Computed values

* HfSiO4 (I41/amd), F on O's site, charge 0, spin 1/2, about Cs symmetry, nucleus: O with 1 Si at 1.62 Å and 2 Hf at 2.10 to 2.30 Å, 1.62 Å from the atom with the most spin, mean of 2 alike: HSE06 hybrid DFT (remark: this charge is never the stable one) isotropic ¹⁷O hyperfine coupling a -38.8 MHz, axial ¹⁷O hyperfine coupling b (A∥ = a + 2b) -8.44 MHz, net spin on the atom (in its Voronoi cell) 0.052 electrons, net s spin on the atom (in its PAW sphere) 0.004 electrons, net p spin on the atom (in its PAW sphere) 0.037 electrons
* single CO2 molecule on a pristine freestanding hexagonal SiO2 bilayer: transition-state theory on rev-vdW-DF2 on r2SCAN+rVV10 geometries (remark: not checked against measurements; rough, by a factor of ten or more; no tunnelling) log10 of the rate of crossing the barrier through the sheet in s⁻¹ (per opening, from the gas at 1 bar, 25 °C) -9.0, log10 of the rate of crossing the barrier through the sheet in s⁻¹ (per opening, from the gas at 1 bar, 400 °C) -1.5
* GaCl + O⁻ channel of DEA to gaseous GaOCl: CCSD(T)//ωB97X-D3(BJ) (remark: not checked against measurements) thermochemical threshold energy at 0 K 1.76 eV
* amorphous Al2O3 with 7.2 OH/nm², MoO2Cl2 adsorbed on a full inhibitor layer of butylamine (bound by BuNH2 + OH* → C4H10N* + H2O; 3.6 per nm²), less one molecule per cell,, lateral cell area 1.11 nm², under 10 Pa of gas: transition-state theory on rev-vdW-DF2//r2SCAN+rVV10 (remark: not checked against measurements; one patch of a glass that a learned potential made; the slab has a lower form; with estimated vibrations) log10 of the equilibrium fractional coverage by the intact molecule, ignoring reactions (400 °C) -5.9